DFT results

We ran PET-OMat-S (machine-learned potential) on GaNiRuSc [F-43m, cubic] (in the unit cell of ScRuNiAl) (remark: without LO-TO splitting) and found that its top optical phonon is 260 cm⁻¹.

When SnZnLi₂STe₃ [Cm, monoclinic] is calculated with HISS, the calculated band gap is 1.6 eV.